First-principles data

r2SCAN+rVV10 gives a free-standing (10-11) film of 6 cation layers cut from hexagonal (P-3m1) La2O3 (indexed on a 3.9 × 3.9 × 6.1 Å cell, 2×1 cell, with 3 H2O taken up on each face per 55 Å² cell) (remark: not checked against measurements) a mean surface M–(μ_3-O) bond distance of 2.28 Å, an average Bader charge of 3-fold coordinated surface O of -1.32 e, a mean surface M–(μ_4-O) bond distance of 2.39 Å, an average Bader charge of 4-fold coordinated surface O of -1.35 e, an average M–OH bond length for surface OH coordinated to 2 cations of 2.58 Å and a mean Bader charge of surface μ_2-OH of -0.77 e.